Formula, Symmetry, Case, Method, Remark, Result
the reaction Rh(EtCp)(chd)* → Rh(EtCp)* + chd* on Rh(211), -, "chd: 1,3-cyclohexadiene", optB88-vdW//rev-vdW-DF2, "the same calculation in rev-vdW-DF2 missed its lab check; an adsorbate's ring lies on the surface, and has nearly left its metal; DFT didn't follow the whole path", energy barrier for the surface reaction from the adsorbed initial state 0.06 eV
uncovered (110) surface of GeO2 with the rutile structure, -, "ordered monolayer of the amine C8H19N (R-NH2 → RNH2*, R = octyl)", rev-vdW-DF2, "not checked against measurements; sensitive to the slab's thickness; a small difference, which magnifies errors; at one density or more, not every molecule is bonded to the surface", "ΔE per added molecule (3.74 → 4.20 molecules/nm², ΔE < 0 favorable) -0.6 eV"
antipolar o-ZrO2 (Pbca) with Sn substituted at 6.25% of the cation sites, -, "in-plane cell vectors of the polar phase's (001) plane scaled by 0% biaxial strain, own orientation of lowest energy, one special quasi-random Zr30Sn2O64 cell", r²SCAN+rVV10, -, cell volume normalised by the number of cation sites 33.55 Å^3; mean of the two in-plane normal stresses (positive in tension) -0.2 GPa
monoclinic gallium sesquioxide, -, "Li_Ga defect, charge +1, spin 3/2, on the Ga site with 4 O at a mean 1.84 Å, about Cs symmetry, nucleus: Ga with 4 O at 1.82 to 1.89 Å, 3.54 Å from the atom with the most spin, mean of 2 alike", r²SCAN on HSE06 geometries, "the ground state is unsure; the sign means little, as η is near 1", CQ(⁶⁹Ga) -21.9 MHz
Si0.5Ge0.5(100)(2×1) with two H per dimer (one on each atom), -, "etch step (*Ge)2(*SiH)Ge• + C2F6(g) → (*Ge)2(*SiH)GeF + CF3(CF2)(g) (the dangling bond taking F from C2F6), in-plane cell area of 1.22 nm²", RPBE//r²SCAN+rVV10, r2SCAN+rVV10 missed its lab check on barriers; one random arrangement of the alloy; semilocal DFT tends to lower or remove radicals' barriers, "ΔE‡ relative to the adsorbed reactants 1.12 eV; ΔETS vs. isolated reactants 1.25 eV; backward activation energy Ea,b (adsorbed products as reference) 0.71 eV; effective activation energy Ea,eff (largest rise from any state to any subsequent state, desorption included) 1.25 eV"
diamond cubic elemental silicon, -, "Ga_Si–Cr_i center, charge +1, spin 2, about Cs symmetry, nucleus: Si with 4 Si at 2.33 to 2.36 Å, 4.85 Å from the atom with the most spin, mean of 2 alike", r²SCAN on HSE06 geometries, the isotropic part lacks core polarization, A_iso(²⁹Si) -6.32 MHz; anisotropic part b of the silicon-29 hyperfine interaction (where A∥ = a + 2b) -0.40 MHz
SiH adsorbed on Si-terminated Mo3Si(110) precovered with 5.9 O per nm², -, 1.35 nm² cell, rev-vdW-DF2, this method missed its lab check on clean surfaces; an adsorbed state may be short-lived, change in adsorption energy relative to the clean surface (positive = weaker binding) 0.16 eV
"substitutional hydrogen on an oxygen site, H_O, in amorphous indium aluminum zinc oxide (In:Al:Zn = 3:1:2)", -, "EF = E_CBM, μ referenced to ½O2 and ½H2", HSE06 (relaxed in HSE06), "a learned potential made the glass; not checked against measurements; some of its traps are shallow in r2SCAN, and may ionise in a larger cell; at some sites another trap is over 1 eV lower", formation energy spread (1σ) over sites at charge -1 0.66 eV
Ru(acac)2(CO)2* → Ru(acac)(CO)2* + acac* (acac = acetylacetonate) on Ru(10-15) with a preadsorbed CO layer of 5.9 per nm², -, "1.69 nm² cell, acac: acetylacetonate", RPBE//rev-vdW-DF2, "DFT didn't follow the whole path; the reactant is unbound in this method, so this means little", energy barrier for the surface reaction from the adsorbed initial state 0.49 eV
a-In–Ga–Zn–O with cation ratio In:Ga:Zn = 2:1:2, -, "O atom (bonded to 1 In and 2 Zn; 3.06 Å from the defect) at an O vacancy (charge +2; the missing O was bonded to 2 In and 1 Zn; nearest metals In at 2.3 Å, Zn at 2.6 Å, Zn at 2.8 Å, In at 2.9 Å and Zn at 3.2 Å)", DFT-r2SCAN, "not checked against measurements; a learned potential made the glass; without the cell's charged background, about 0.2 eV higher per unit of positive charge; with the core hole its sign may differ", initial-state contribution to the O 1s binding energy shift from the average over O atoms in the defect-free film 0.65 eV; initial-state O 1s core-level binding energy shift relative to the same atom in the defect-free structure 0.41 eV
monoclinic zirconium(IV) oxide, -, "H_i defect, charge state +1", DFT-HSE06, -, k_stretch(H–O) for the 4th nearest O -0.6 eV/Å²
the reaction CoCp2* → Co(Cp)* + (Cp)* on Co/Si-terminated CoSi(100) precovered with 6.4 Cl per nm², -, 1.56 nm² cell, rev-vdW-DF2, "this method missed its lab check on clean surfaces' barriers; includes a transfer of charge that depends on the cell, and is probably overstated; DFT didn't follow the whole path", energy barrier for the surface reaction from the adsorbed initial state 2.37 eV
Rh(hfac)(CO)2(g) + HCOOH(g) → Rh(HCOO)(CO)2(g) + Hhfac(g), -, "Hhfac: hexafluoroacetylacetone (enol), hfac: hexafluoroacetylacetonate", PBE0-D3(BJ)//ωB97X-D3(BJ), the same calculation in ωB97M-V missed its lab check on transition metals' reaction enthalpies, enthalpy of reaction at 298 K 52.0 kJ mol⁻¹
monoclinic hafnium(IV) oxide, "P2_1/c, monoclinic", "S_O–Cu_i center, charge +2, spin 1/2, on the O site with 3 Hf at a mean 2.08 Å, about C1 symmetry, nucleus: O with 1 Cu at 1.95 Å and 3 Hf at 2.14 to 2.18 Å, 1.95 Å from the atom with the most spin", DD-PBE0 on HSE06 geometries, -, isotropic part of the ¹⁷O hyperfine tensor -29.8 MHz; uniaxial hyperfine constant b of the oxygen-17 nucleus (A∥ = a + 2b) -15.7 MHz; quadrupolar coupling constant χ of oxygen-17 -3.18 MHz; spin density integrated over the atom's Voronoi cell 0.087 electrons
perovskite (BaTiO3)_8 cell with 1 Ba missing and W occupying 1 of the Ti positions, -, "space group R3m, lowest-energy configuration sampled, fully relaxed at zero pressure", r²SCAN+rVV10, not checked against measurements, maximum O displacement from the ideal position 0.10 Å
ZrO2 in the tetragonal P42/nmc phase with 6.25% lanthanum and 3.12% tungsten substitution on the cation sublattice, -, "cell and ions relaxed to zero stress, single Zr29La2WO64 SQS cell", HSE06 on r²SCAN+rVV10 geometries, the same calculation in r2SCAN+rVV10 missed its lab check, E − E_Pca2_1 -5.0 meV per formula unit
gaseous V(NtBu)Cl3, -, name: (tert-butylimido)trichlorovanadium, B2GP-PLYP-D3(BJ)//ωB97X-D3(BJ), not checked against measurements; the ion is at best metastable, adiabatic ionization energy 9.88 eV
amorphous In-Zn oxide (In:Zn = 2:1), -, "O atom (neighbours Zn at 1.92 Å (which has 4 O), Zn at 2.02 Å (5 O), In at 2.15 Å (5 O), In at 2.23 Å (6 O)), defect-free, quenched sample 7, 1 eV broadening, energy scale calibrated to ZnO's measured peak", r²SCAN with half a core hole, such values missed their lab check; a learned potential made the glass, position of the 5th of 6 absorption peaks at the O K edge 543.8 eV; position of the 6th of 6 absorption peaks at the O K edge 547.4 eV
antipolar orthorhombic (Pbca) ZrO2 with Sc on 9.38% of the cation sites and V on 9.38% of the cation sites, -, "stress-free, one quasi-random Zr26Sc3V3O64 cell", DFT-r2SCAN, not checked against measurements, computed bandgap (counting any defect levels) 2.01 eV
gas-phase oxidative addition TaHCp2 + N2H4 → TaH(NH2)2Cp2, -, -, ωB97M-V//ωB97X-D3(BJ), this method missed its lab check on transition metals' reaction enthalpies; strong spin-orbit coupling is left out, enthalpy of reaction at 298 K -251.2 kJ mol⁻¹; Gibbs free energy of reaction at 100 °C and 1 bar -183.4 kJ mol⁻¹; Gibbs free energy of reaction at 200 °C and 1 bar -165.8 kJ mol⁻¹; Gibbs free energy of reaction at 300 °C and 1 bar -148.5 kJ mol⁻¹; Gibbs free energy of reaction at 400 °C and 1 bar -131.5 kJ mol⁻¹
GaS monolayer supported on a polar α-In2Se3-like Ga2Te3 monolayer, -, "(2×2)/(√3×√3)R30° supercell, polar layer strained to match, polarization pointing away from GaS on its octahedral side", rev-vdW-DF2, not checked against measurements, E_CBM(GaS) − E_CBM(polar layer) 1.165 eV; conduction band edge Ec of GaS with respect to the vacuum level beneath the polar layer -3.281 eV
CH3CH(CH3)O* → CH3C(CH3)O* + H* on the Si/Ti-terminated C54-TiSi2(131) surface (lattice parameters a < b < c), -, -, r²SCAN+rVV10//rev-vdW-DF2, the same calculation in rev-vdW-DF2 missed its lab check, energy barrier for the surface reaction from the adsorbed initial state 1.12 eV
wurtzite aluminium nitride, -, "Au_Al defect, charge +1, spin 3/2, about C3v symmetry, nucleus: Al with 4 N at 1.87 to 1.89 Å, 3.17 Å from the atom with the most spin, mean of 6 alike", DD-PBE0 on HSE06 geometries, "the sign means little, as η is near 1", aluminum-27 nuclear quadrupole coupling eQV_zz/h -3.05 MHz
zinc-blende gallium monophosphide, -, "Sb_Ga defect, spin-1/2 defect with charge -1 in a roughly C_3v configuration", r²SCAN on HSE06 geometries, -, integrated spin density summed over all Ga sites 0.20 electrons; integrated spin density summed over all P sites 0.48 electrons; integrated spin density summed over all Sb sites 0.33 electrons